First-principles data

Compound & Symmetry & Theory & Calculated band-gap energy [eV] \\
\hline
S3SbSc & No. 11 & HSE06+D3 & 1.15 \\